Computed values

Within r2SCAN molecular dynamics, a recoiling O atom in InGaZnO4 (layered, Ga/Zn-ordered structure, axes b < a < c, bonded to 1 Ga and 3 In, 182-atom cell at 0 K, kicked along [-1 0.76 0.51], 20° from pointing at a bonded neighbour, on a line that passes 0.8 Å from the In atom 2.1 Å ahead) (remark: not checked against measurements; may depend on the k-points and the cell's size) is found to have an energy stored in the relaxed damage (after a recoil of 29.7 eV) of 6.12 eV.
Within HSE06 on r2SCAN geometries, a recoiling Ga atom in GaSb (F-43m) (bonded to 4 Sb, 144-atom cell at 0 K, kicked about 3° off [100], 53° from pointing at a bonded neighbour, on a line that passes 2.0 Å from the Sb atom 4.7 Å ahead, one trajectory after a recoil of 13.1 eV) (remark: not checked against measurements) is found to have an energy stored in the relaxed damage of 1.55 eV.